Calculated properties

1. CoNiGe<sub>2</sub> (No. 31), (010) surface, 10.6-Å-thick slab: PBEsol density of states within about 0.2 eV of the Fermi energy 0.800 states/eV per atom